DFT results

amorphous InGaZnO4 of low density (5.24 g/cm³), metal atom (of those within 4 Å) whose 1s level changes most at interstitial H (charge +1) by r²SCAN ΔSCF (remark: not checked against measurements; a learned potential made the glass; some sites include a lasting rearrangement of the glass) -> scatter (1σ) of the core-level Zn 2p binding-energy shift (over 16 sites where that is Zn) 0.30 eV